Computed values

At the LAK on r²SCAN geometries level, an O atom (bonded to 1 In and 2 Ga; 3.25 Å from the defect) at interstitial H (charge +1; as a hydroxyl; nearest metals Ga at 2.4 Å, In at 2.6 Å, Ga at 2.7 Å, Ga at 2.9 Å and Ga at 3.0 Å) in non-crystalline In-Ga oxide of metal composition In:Ga = 1:5 (remark: such values missed their lab check; a learned potential made the glass) shows a quadrupole coupling C_Q of ¹⁷O of 4.68 MHz.

According to LAK on r²SCAN geometries, an O atom (bonded to 1 In and 2 Ga at 1.81 to 2.21 Å) in non-crystalline In-Ga oxide of metal composition In:Ga = 1:1 (quenched structure 8, no defects) (remark: such values missed their lab check; a learned potential made the glass) has a quadrupole coupling C_Q of ¹⁷O of 5.46 MHz.

According to LAK on r²SCAN geometries, an O atom (bonded to 3 In and 1 Zn; 3.00 Å from the defect) at an O vacancy holding one H (charge -1; as H on metal; the missing O was bonded to 1 In and 3 Zn; nearest metals Zn at 1.9 Å, Zn at 2.0 Å, Zn at 2.1 Å, In at 2.2 Å and Zn at 3.1 Å) in amorphous In-Zn oxide (In:Zn = 1:3) (remark: such values missed their lab check; a learned potential made the glass; it may ionize in a larger cell; metals trap two of the electrons, and in HSE06 such forms are almost never as stable as charge +1) has a quadrupole coupling C_Q of ¹⁷O of -0.85 MHz.

According to HSE06 on r²SCAN geometries, an O atom (bonded to 3 Ga; 3.27 Å from the defect) at interstitial H (charge +1; as a hydroxyl; nearest metals Ga at 2.3 Å, Ga at 2.4 Å, Ga at 2.7 Å, Ga at 2.9 Å and Ga at 3.0 Å) in non-crystalline Ga-Zn oxide of metal composition Ga:Zn = 5:1 (remark: such values missed their lab check; a learned potential made the glass) has a quadrupole coupling C_Q of ¹⁷O of 5.93 MHz.

At the HSE06 on r²SCAN geometries level, an O atom (bonded to 1 In and 2 Ga; 2.84 Å from the defect) at interstitial H (charge -1; as a hydroxyl; nearest metals Ga at 2.3 Å, Ga at 2.4 Å, In at 2.7 Å, In at 2.8 Å and In at 3.0 Å) in amorphous In-Ga-Zn-O (In:Ga:Zn = 2:3:1) (remark: such values missed their lab check; a learned potential made the glass; metals trap two of the electrons, and in HSE06 such forms are almost never as stable as charge +1; includes a lasting rearrangement of the glass) shows a quadrupole coupling C_Q of ¹⁷O of 5.35 MHz.

At the r2SCAN level, an O atom (bonded to 3 In; 2.99 Å from the defect) at interstitial H (charge -1; as H on metal; nearest metals Ga at 1.6 Å, In at 2.8 Å, In at 3.1 Å, In at 3.3 Å and Ga at 3.3 Å) in amorphous In-Ga-Zn oxide (In:Ga:Zn = 4:1:1) (remark: such values missed their lab check; a learned potential made the glass; usually not the lowest form at this charge) shows a quadrupole coupling C_Q of ¹⁷O of 6.19 MHz and a field-gradient asymmetry η of 0.30.

According to r2SCAN, an O atom (bonded to 2 In and 2 Ga; 2.93 Å from the defect) at an O vacancy with one H 2.6 Å away (charge -1; as H on metal; the missing O was bonded to 3 In; the metals nearest to the vacant site are In at 1.6 Å, In at 2.2 Å, In at 2.5 Å, In at 2.8 Å and Ga at 3.0 Å) in amorphous In-Ga oxide (In:Ga = 3:1) (remark: such values missed their lab check; a learned potential made the glass; it may ionize in a larger cell; metals trap two of the electrons, and in HSE06 such forms are almost never as stable as charge +1) has a quadrupole coupling C_Q of ¹⁷O of 3.26 MHz and a field-gradient asymmetry η of 0.41.

At the LAK on r²SCAN geometries level, an O atom (bonded to 1 In, 2 Ga and 1 Zn; 3.72 Å from the defect) at interstitial H (charge +1; as a hydroxyl; nearest metals Zn at 2.4 Å, Zn at 2.5 Å, Zn at 2.5 Å, In at 2.6 Å and In at 2.7 Å) in amorphous In-Ga-Zn-O (In:Ga:Zn = 5:1:3) (remark: such values missed their lab check; a learned potential made the glass; the structure isn't a minimum in HSE06; includes a lasting rearrangement of the glass; the sign means little, as η is near 1) shows a quadrupole coupling C_Q of ¹⁷O of -1.04 MHz.

At the LAK on r²SCAN geometries level, an O atom (bonded to 1 Ga and 2 Zn at 1.86 to 2.06 Å) in amorphous Ga-Zn oxide (Ga:Zn = 2:1) (defect-free, quenched sample 7) (remark: such values missed their lab check; a learned potential made the glass) shows a quadrupole coupling C_Q of ¹⁷O of 3.56 MHz.

According to HSE06 on r²SCAN geometries, an O atom (bonded to 1 In, 1 Ga and 1 Zn; 2.98 Å from the defect) at interstitial H (charge -1; as a hydroxyl; nearest metals Ga at 2.3 Å, Ga at 2.4 Å, In at 2.8 Å, In at 2.8 Å and Zn at 2.9 Å) in amorphous In-Ga-Zn-O (In:Ga:Zn = 1:1:2) (remark: such values missed their lab check; a learned potential made the glass; it may ionize in a larger cell; metals trap two of the electrons, and in HSE06 such forms are almost never as stable as charge +1; includes a lasting rearrangement of the glass; the sign means little, as η is near 1) has a quadrupole coupling C_Q of ¹⁷O of 4.74 MHz.

According to LAK on r²SCAN geometries, an O atom (bonded to 1 Ga and 3 Zn at 1.85 to 2.12 Å) in non-crystalline Ga-Zn oxide of metal composition Ga:Zn = 1:2 (quenched structure 6, no defects) (remark: such values missed their lab check; a learned potential made the glass) has a quadrupole coupling C_Q of ¹⁷O of 3.18 MHz.

According to LAK on r²SCAN geometries, an O atom (bonded to 1 In and 3 Zn at 1.99 to 2.10 Å) in non-crystalline In-Zn oxide of metal composition In:Zn = 1:1 (quenched structure 7, no defects) (remark: such values missed their lab check; a learned potential made the glass; the sign means little, as η is near 1) has a quadrupole coupling C_Q of ¹⁷O of -2.66 MHz.

According to LAK on r²SCAN geometries, an O atom (bonded to 1 Ga and 2 Zn; 2.98 Å from the defect) at interstitial H (charge -1; as a hydroxyl; nearest metals Ga at 2.2 Å, Ga at 2.5 Å, Zn at 2.6 Å, Zn at 2.6 Å and Zn at 2.9 Å) in amorphous Ga-Zn oxide (Ga:Zn = 1:5) (remark: such values missed their lab check; a learned potential made the glass; it may ionize in a larger cell; metals trap two of the electrons, and in HSE06 such forms are almost never as stable as charge +1) has a quadrupole coupling C_Q of ¹⁷O of 4.96 MHz.

At the HSE06 on r²SCAN geometries level, an O atom (bonded to 4 In; 3.49 Å from the defect) at interstitial H (charge -1; as a hydroxyl; nearest metals In at 2.8 Å, In at 2.9 Å, Ga at 2.9 Å, In at 3.0 Å and In at 3.1 Å) in non-crystalline In-Ga oxide of metal composition In:Ga = 2:1 (remark: such values missed their lab check; a learned potential made the glass; metals trap two of the electrons, and in HSE06 such forms are almost never as stable as charge +1; includes a lasting rearrangement of the glass; the sign means little, as η is near 1) shows a quadrupole coupling C_Q of ¹⁷O of -1.83 MHz.

According to LAK on r²SCAN geometries, an O atom (bonded to 1 In and 2 Ga; 2.84 Å from the defect) at an O vacancy with one H 2.2 Å away (charge -1; as H on metal; the missing O was bonded to 1 In, 1 Ga and 2 Zn; the metals nearest to the vacant site are Zn at 1.4 Å, Ga at 1.5 Å, Zn at 2.0 Å, In at 2.4 Å and Zn at 3.4 Å) in amorphous In-Ga-Zn-O (In:Ga:Zn = 4:2:3) (remark: such values missed their lab check; a learned potential made the glass; it may ionize in a larger cell; metals trap two of the electrons, and in HSE06 such forms are almost never as stable as charge +1) has a quadrupole coupling C_Q of ¹⁷O of 4.96 MHz.

At the r²SCAN with semicore states level, an O atom (bonded to 1 Ga and 3 Zn at 1.87 to 2.07 Å) in non-crystalline Ga-Zn oxide of metal composition Ga:Zn = 1:1 (quenched structure 7, no defects) (remark: such values missed their lab check; a learned potential made the glass) shows a quadrupole coupling C_Q of ¹⁷O of 3.12 MHz.

At the LAK on r²SCAN geometries level, an O atom (bonded to 3 In and 1 Ga; 3.34 Å from the defect) at an O vacancy with one H 2.6 Å away (charge -1; as H on metal; the missing O was bonded to 2 In and 2 Zn; the metals nearest to the vacant site are In at 1.6 Å, In at 1.9 Å, Zn at 2.6 Å, Zn at 2.7 Å and Zn at 2.9 Å) in amorphous In-Ga-Zn-O (In:Ga:Zn = 5:1:6) (remark: such values missed their lab check; a learned potential made the glass; it may ionize in a larger cell; metals trap two of the electrons, and in HSE06 such forms are almost never as stable as charge +1; the sign means little, as η is near 1) shows a quadrupole coupling C_Q of ¹⁷O of 2.79 MHz.

According to r2SCAN, an O atom (bonded to 3 Ga; 2.74 Å from the defect) at an O vacancy with one H 2.4 Å away (charge -1; as H on metal; the missing O was bonded to 4 Ga; the metals nearest to the vacant site are Ga at 1.2 Å, Ga at 1.5 Å, Ga at 3.2 Å, Ga at 3.4 Å and Ga at 3.4 Å) in Ga$_{2}$O$_{3}$ with an amorphous structure (remark: such values missed their lab check; a learned potential made the glass; metals trap two of the electrons) has a quadrupole coupling C_Q of ¹⁷O of 5.48 MHz and a field-gradient asymmetry η of 0.79.

At the HSE06 on r²SCAN geometries level, an O atom (bonded to 2 Ga and 1 Zn; 2.78 Å from the defect) at an O vacancy holding one H (charge +1; as H on metal; the missing O was bonded to 4 Zn; nearest metals Zn at 2.0 Å, Zn at 2.0 Å, Zn at 2.9 Å, Zn at 2.9 Å and Zn at 3.3 Å) in amorphous In-Ga-Zn oxide (In:Ga:Zn = 1:3:6) (remark: such values missed their lab check; a learned potential made the glass) shows a quadrupole coupling C_Q of ¹⁷O of 5.23 MHz.

According to LAK on r²SCAN geometries, an O atom (bonded to 4 In at 2.10 to 2.33 Å) in non-crystalline In-Zn oxide of metal composition In:Zn = 5:1 (quenched structure 4, no defects) (remark: such values missed their lab check; a learned potential made the glass) has a quadrupole coupling C_Q of ¹⁷O of 1.55 MHz.

According to LAK on r²SCAN geometries, an O atom (bonded to 1 In, 1 Ga and 1 Zn; 3.31 Å from the defect) at an O vacancy (charge 0; the missing O was bonded to 1 In, 1 Ga and 2 Zn; nearest metals In at 1.5 Å, Zn at 1.8 Å, Ga at 2.0 Å, Zn at 2.5 Å and Ga at 3.6 Å) in amorphous In-Ga-Zn oxide (In:Ga:Zn = 1:3:2) (remark: such values missed their lab check; a learned potential made the glass) has a quadrupole coupling C_Q of ¹⁷O of 4.93 MHz.

At the r²SCAN with semicore states level, an O atom (bonded to 3 In at 2.11 to 2.20 Å) in amorphous In-Ga-Zn oxide (In:Ga:Zn = 3:2:1) (defect-free, quenched sample 8) (remark: such values missed their lab check; a learned potential made the glass) shows a quadrupole coupling C_Q of ¹⁷O of 5.45 MHz.

According to r2SCAN, an O atom (bonded to 1 In and 3 Zn; 2.49 Å from the defect) at interstitial H (charge -1; as a hydroxyl; nearest metals Zn at 2.4 Å, Zn at 2.4 Å, Zn at 2.4 Å, Zn at 2.4 Å and In at 2.5 Å) in non-crystalline In-Zn oxide of metal composition In:Zn = 1:2 (remark: such values missed their lab check; a learned potential made the glass; it may ionize in a larger cell; metals trap two of the electrons, and in HSE06 such forms are almost never as stable as charge +1) has a quadrupole coupling C_Q of ¹⁷O of -2.05 MHz and a field-gradient asymmetry η of 0.77.

According to LAK on r²SCAN geometries, an O atom (neighbours Zn at 1.87 Å (which has 4 O), Ga at 1.93 Å (5 O), In at 2.11 Å (5 O); 2.56 Å from the defect) at interstitial H (charge -1; as H on metal; nearest metals In at 1.8 Å, In at 2.1 Å, In at 2.8 Å, Ga at 3.1 Å and In at 3.2 Å) in amorphous In-Ga-Zn-O (In:Ga:Zn = 2:1:1) (remark: such values missed their lab check; a learned potential made the glass; usually not the lowest form at this charge) has a quadrupole coupling C_Q of ¹⁷O of 4.65 MHz and a field-gradient asymmetry η of 0.58.

At the r2SCAN level, an O atom (bonded to 1 In and 2 Ga; 3.32 Å from the defect) at an O vacancy (charge +2; the missing O was bonded to 3 Ga; nearest metals Ga at 2.1 Å, Ga at 2.4 Å, Ga at 2.5 Å, In at 3.2 Å and Ga at 3.3 Å) in non-crystalline In-Ga oxide of metal composition In:Ga = 1:2 (remark: such values missed their lab check; a learned potential made the glass) shows a quadrupole coupling C_Q of ¹⁷O of 4.18 MHz and a field-gradient asymmetry η of 0.84.

According to LAK on r²SCAN geometries, an O atom (bonded to 4 In at 2.10 to 2.35 Å) in In$_{2}$O$_{3}$ with an amorphous structure (quenched structure 7, no defects) (remark: such values missed their lab check; a learned potential made the glass) has a quadrupole coupling C_Q of ¹⁷O of 1.87 MHz.

According to r²SCAN with semicore states, an O atom (bonded to 1 In, 1 Ga and 2 Zn at 1.91 to 2.21 Å) in amorphous In-Ga-Zn oxide (In:Ga:Zn = 2:1:3) (defect-free, quenched sample 3) (remark: such values missed their lab check; a learned potential made the glass) has a quadrupole coupling C_Q of ¹⁷O of 5.03 MHz.

According to HSE06 on r²SCAN geometries, an O atom (bonded to 1 In, 1 Ga and 2 Zn; 2.83 Å from the defect) at an O vacancy holding two H (charge 0; as two H on metals; the missing O was bonded to 1 In, 1 Ga and 1 Zn; nearest metals Zn at 1.8 Å, Ga at 2.1 Å, In at 2.6 Å, Ga at 3.1 Å and Ga at 3.2 Å) in amorphous In-Ga-Zn oxide (In:Ga:Zn = 1:2:1) (remark: such values missed their lab check; a learned potential made the glass) has a quadrupole coupling C_Q of ¹⁷O of 3.01 MHz.

At the r2SCAN level, an O atom (bonded to 1 In and 3 Zn; 2.97 Å from the defect) at an O vacancy holding two H (charge +2; as one H on metal and a hydroxyl; the missing O was bonded to 4 Zn; nearest metals Zn at 1.7 Å, Zn at 2.0 Å, Zn at 2.2 Å, Zn at 2.6 Å and In at 3.1 Å) in non-crystalline In-Zn oxide of metal composition In:Zn = 1:5 (remark: such values missed their lab check; a learned potential made the glass; includes a lasting rearrangement of the glass) shows a quadrupole coupling C_Q of ¹⁷O of -1.63 MHz and a field-gradient asymmetry η of 0.50.

According to r²SCAN with semicore states, an O atom (bonded to 3 In and 1 Zn at 1.95 to 2.56 Å) in amorphous In-Ga-Zn oxide (In:Ga:Zn = 10:1:1) (defect-free, quenched sample 7) (remark: such values missed their lab check; a learned potential made the glass) has a quadrupole coupling C_Q of ¹⁷O of 2.10 MHz.

According to LAK on r²SCAN geometries, an O atom (bonded to 2 In and 1 Ga; 3.50 Å from the defect) at interstitial H (charge -1; as a hydroxyl; nearest metals Ga at 2.4 Å, Ga at 2.4 Å, In at 3.0 Å, In at 3.0 Å and Zn at 3.3 Å) in amorphous In-Ga-Zn-O (In:Ga:Zn = 3:1:1) (remark: such values missed their lab check; a learned potential made the glass; metals trap two of the electrons, and in HSE06 such forms are almost never as stable as charge +1; includes a lasting rearrangement of the glass) has a quadrupole coupling C_Q of ¹⁷O of 4.94 MHz.

According to LAK on r²SCAN geometries, an O atom (bonded to 2 In and 1 Zn; 2.68 Å from the defect) at an O vacancy (charge 0; the missing O was bonded to 2 In and 1 Ga; nearest metals In at 1.5 Å, Ga at 1.7 Å, Zn at 2.5 Å, In at 2.7 Å and Ga at 3.0 Å) in low-density amorphous structure of InGaZnO$_{4}$ at 4.75 grams per cubic centimetre (remark: such values missed their lab check; a learned potential made the glass; includes a lasting rearrangement of the glass) has a quadrupole coupling C_Q of ¹⁷O of 4.34 MHz.